PbFe2HfO6 (space group Pmn21)
functional: MACE-MPA-0 (machine-learned potential)
remark: not the ground state
Hill shear modulus: 61.15 GPa
E_Hill: 162.7 GPa
ν_VRH: 0.330
longitudinal acoustic velocity (polycrystalline average): 5.434 km s⁻¹
speed of sound (shear waves, polycrystal): 2.735 km s⁻¹
θD^el: 398.2 K

WS2O (space group Cmme)
functional: vdW-DF3-opt1
Hill shear modulus: 27.60 GPa
E_Hill: 68.86 GPa
ν_VRH: 0.247
longitudinal acoustic velocity (polycrystalline average): 4.120 km s⁻¹
speed of sound (shear waves, polycrystal): 2.387 km s⁻¹
θD^el: 278.9 K

Mg2AgPd3Al4 (space group P1)
functional: MACE-MPA-0 (machine-learned potential)
Hill shear modulus: 27.85 GPa
E_Hill: 74.65 GPa
maximum phonon frequency at Γ (simulation cell): 355.1 cm-1
ν_VRH: 0.340
longitudinal acoustic velocity (polycrystalline average): 4.456 km s⁻¹
speed of sound (shear waves, polycrystal): 2.194 km s⁻¹

Ir3Co4 (space group R-3m)
functional: SevenNet-l3i5 (machine-learned potential)
Hill shear modulus: 125.9 GPa
E_Hill: 328.8 GPa
elastic stiffness c11: 567.7 GPa
elastic stiffness c12: 268.5 GPa
elastic stiffness c13: 125.4 GPa
elastic stiffness c33: 432.5 GPa